SiMe3(NMe2) adsorbed on amorphous SiO2 with 4.1 Si-CH3 per nm², 0.69 intact molecules per nm² / r2SCAN+rVV10 (remark: not checked against measurements; one small patch, and a learned potential made the glass) / adsorption energy (negative if bound): -0.61 eV